Relaxed structures from a DFT study of these cases:
- the etch step (*Ge)2GeF2 + Br2(g) → (*Ge)GeBrF2 + *GeBr (Br2 breaking the Ge-Ge back bond; once the site has reacted with 1 F2) on Ge(100)-(2×1), with one F on each dimer atom
- the etch step Br2(g) → Br (on a further Ge and a further Ge) + Br (on the site's own Ge), with the surface's Ge-Ge parted, and Ge-F formed (the first reaction of Br2 near the Ge-Ge back bond of (*Ge)2GeF2; once the site has reacted with 1 F2) on Ge(100)-(2×1), with one F on each dimer atom

They can include metastable forms, forms that only their symmetry keeps from distorting, and reference structures, such as a clean host or a free molecule. Many lattices were held, and may come from another functional. Learned potentials proposed many of the starting structures, and made any amorphous part.

A slab (2 Br, 10 F, 56 Ge and 16 H atoms), relaxed in r2SCAN+rVV10 with the first 32 atoms held:
84
Lattice="11.3135 0 0 0 11.3135 0 0 0 27.5" pbc="T T F"
H 3.677 0.849 6.007
H 9.331 0.846 6
H 4.808 1.98 6.007
H 10.467 1.982 6
H 0.846 3.674 6
H 6.505 3.677 6.007
H 1.982 4.811 6
H 7.637 4.808 6.007
H 3.674 6.503 6
H 9.334 6.505 6.007
H 4.811 7.639 6
H 10.465 7.637 6.007
H 0.849 9.334 6.007
H 6.503 9.331 6
H 1.98 10.465 6.007
H 7.639 10.467 6
Ge 2.828 0 6.937
Ge 8.485 0 6.937
Ge 0 2.828 6.937
Ge 5.657 2.828 6.937
Ge 2.828 5.657 6.937
Ge 8.485 5.657 6.937
Ge 0 8.485 6.937
Ge 5.657 8.485 6.937
Ge 1.414 1.414 8.352
Ge 7.071 1.414 8.352
Ge 4.243 4.243 8.352
Ge 9.899 4.243 8.352
Ge 1.414 7.071 8.352
Ge 7.071 7.071 8.352
Ge 4.243 9.899 8.352
Ge 9.899 9.899 8.352
Ge 11.289 5.655 9.743
Ge 11.294 0.025 9.762
Ge 2.835 2.829 9.755
Ge 8.509 2.808 9.765
Ge 5.652 5.672 9.764
Ge 2.863 8.46 9.758
Ge 8.467 8.486 9.769
Ge 5.671 11.312 9.795
Ge 1.358 4.207 11.134
Ge 7.102 4.262 11.122
Ge 1.439 9.911 11.08
Ge 4.288 1.482 11.189
Ge 4.256 7.054 11.244
Ge 9.876 7.061 11.155
Ge 7.064 9.86 11.248
Ge 9.888 1.411 11.252
Ge 2.715 5.643 12.539
Ge 0.006 8.518 12.455
Ge 2.864 11.309 12.483
Ge 5.728 2.951 12.619
Ge 8.492 5.602 12.588
Ge 0.021 2.828 12.673
Ge 5.664 8.448 12.75
Ge 8.449 11.307 12.678
Ge 1.39 7.149 13.939
Ge 1.458 1.317 13.995
Ge 4.015 4.168 13.973
Ge 10.01 9.929 13.98
Ge 4.211 9.951 14.037
Ge 7.023 1.454 14.071
Ge 9.951 4.306 14.082
Ge 7.233 7.076 14.098
Ge 9.165 8.056 15.211
Ge 2.32 8.996 15.221
Ge 5.135 0.515 15.3
F 9.965 1.377 15.316
Ge 3.294 2.235 15.271
Ge 10.887 6.234 15.258
Ge 0.557 10.781 15.269
Ge 8.701 2.642 15.37
Br 4.07 5.816 15.725
F 6.547 4.066 15.761
Ge 6.855 5.779 16.181
F 8.593 5.455 16.441
F 2.767 8.508 16.837
F 8.616 8.465 16.819
F 5.561 0.068 16.926
F 2.851 2.738 16.874
F 0.128 5.84 16.855
F 0.235 11.095 16.945
F 8.511 2.714 17.074
Br 6.298 6.319 18.307
